Computed values

When the product complex of the gas-phase ligand exchange Ti(N(CH3)2)2Cl2 + AlCl3 → Ti(N(CH3)2)Cl3 + Al(N(CH3)2)Cl2 (multiplicity = 1) is calculated with ωB97X-D3(BJ), the Al-N distance (bond that the reaction forms) is 1.91 Å and the Al-N Mayer bond order (bond that the reaction forms) is 0.69.
We ran rev-vdW-DF2 on an ordered monolayer of the phosphonic acid C4H11O3P (R-PO(OH)2 → RPO3H* + H*, R = butyl, H* on a surface anion) on clean rutile GeO2 (110) surface (surface density 2.8 molecules per nm², 1 in each cell) (remark: this kind of calculation missed its lab check; sensitive to the slab's thickness) and found that its monolayer thickness (from the uncoated surface's top atom to the molecules', not counting H) is 4.1 Å.